Calculated properties

Mo (Im-3m), Al-O pair (Al on Mo's site and interstitial O), 108-site supercell, 2.57 Å apart, sharing 2 host neighbours, O beside 5 Mo; r²SCAN; nearest O–Mo separation 1.94 Å